compound; symmetry; case; functional; D(E) averaged from about 0.4 eV below to about 0.4 eV above E_F [states/eV per atom]
Ca5Ag2Cd; Fmmm; In on the Ag site, 1 in 8; GGA-PBEsol; 0.748